rhombohedral AcAmN2 (R-3m) by r2SCAN -> N_6d(E_F) of Ac in states/(eV·Ac atom) 0.25, N_5f(E_F) of Ac in states/(eV·Ac atom) 0.051, N_6d(E_F) of Am in states/(eV·Am atom) 0.14, N_5f(E_F) of Am in states/(eV·Am atom) 1.36, N_2p(E_F) of N in states/(eV·N atom) 0.15
monoclinic K2TlCeS4 (P2/m) by r2SCAN+rVV10 -> N_6s(E_F) of Tl in states/(eV·Tl atom) 0.48, N_6p(E_F) of Tl in states/(eV·Tl atom) 0.007, N_5d(E_F) of Ce in states/(eV·Ce atom) 0.17, N_4f(E_F) of Ce in states/(eV·Ce atom) 4.65, N_3p(E_F) of S in states/(eV·S atom) 0.14
orthorhombic Ti3NTe (Cmcm) by r2SCAN -> N_3d(E_F) of Ti in states/(eV·Ti atom) 1.14, N_2p(E_F) of N in states/(eV·N atom) 0.060, N_5s(E_F) of Te in states/(eV·Te atom) 0.022, N_5p(E_F) of Te in states/(eV·Te atom) 0.11
Sr2Cu4GeSb3 (P-4m2) by r2SCAN -> N_4d(E_F) of Sr in states/(eV·Sr atom) 0.19, N_3d(E_F) of Cu in states/(eV·Cu atom) 0.13, N_4s(E_F) of Ge in states/(eV·Ge atom) 0.026, N_4p(E_F) of Ge in states/(eV·Ge atom) 0.40, N_5s(E_F) of Sb in states/(eV·Sb atom) 0.017, N_5p(E_F) of Sb in states/(eV·Sb atom) 0.41
tetragonal Ca2Pd2Au5In (P4/mbm) by r2SCAN -> N_3d(E_F) of Ca in states/(eV·Ca atom) 0.19, N_4d(E_F) of Pd in states/(eV·Pd atom) 0.18, N_5d(E_F) of Au in states/(eV·Au atom) 0.071, N_5s(E_F) of In in states/(eV·In atom) 0.088, N_5p(E_F) of In in states/(eV·In atom) 0.41
Ca2AuGe (P21/m) by r2SCAN -> N_3d(E_F) of Ca in states/(eV·Ca atom) 0.30, N_5d(E_F) of Au in states/(eV·Au atom) 0.054, N_4s(E_F) of Ge in states/(eV·Ge atom) 0.023, N_4p(E_F) of Ge in states/(eV·Ge atom) 0.71
orthorhombic ScCoSn2 (Cmcm) by r2SCAN -> N_3d(E_F) of Sc in states/(eV·Sc atom) 0.57, N_3d(E_F) of Co in states/(eV·Co atom) 0.54, N_5s(E_F) of Sn in states/(eV·Sn atom) 0.031, N_5p(E_F) of Sn in states/(eV·Sn atom) 0.16
Sr3Ca12La (P4/mmm) by r2SCAN -> N_4d(E_F) of Sr in states/(eV·Sr atom) 1.12, N_3d(E_F) of Ca in states/(eV·Ca atom) 0.63, N_5d(E_F) of La in states/(eV·La atom) 0.98, N_4f(E_F) of La in states/(eV·La atom) 0.085
orthorhombic Mg3Ag2Zn (Cmmm) by r2SCAN -> N_4d(E_F) of Ag in states/(eV·Ag atom) 0.024, N_3d(E_F) of Zn in states/(eV·Zn atom) 0.003
orthorhombic Ce3PbSn6 (Cmmm) by r2SCAN -> N_5d(E_F) of Ce in states/(eV·Ce atom) 0.31, N_4f(E_F) of Ce in states/(eV·Ce atom) 1.06, N_6s(E_F) of Pb in states/(eV·Pb atom) 0.032, N_6p(E_F) of Pb in states/(eV·Pb atom) 0.27, N_5s(E_F) of Sn in states/(eV·Sn atom) 0.043, N_5p(E_F) of Sn in states/(eV·Sn atom) 0.27
orthorhombic Nb5WMo6 (Immm) by r2SCAN -> N_4d(E_F) of Nb in states/(eV·Nb atom) 0.34, N_5d(E_F) of W in states/(eV·W atom) 0.30, N_4d(E_F) of Mo in states/(eV·Mo atom) 0.51
orthorhombic ScRhSi2 (Pnma) by r2SCAN -> N_3d(E_F) of Sc in states/(eV·Sc atom) 0.28, N_4d(E_F) of Rh in states/(eV·Rh atom) 0.12, N_3p(E_F) of Si in states/(eV·Si atom) 0.086